{"formula": "TiO2", "sg": "Pmmn", "case": "(001) surface", "xc": "DFT (r2SCAN)", "surface energy [J/m2]": 0.08, "measured": "TiO2 (rutile, P42/mnm): mean surface energy 2.2 J/m² (calorimetry)"}
{"formula": "MgZn3Te4", "sg": "I-42m", "case": "(102) surface", "xc": "r²SCAN+rVV10", "ionization energy [eV]": 5.57}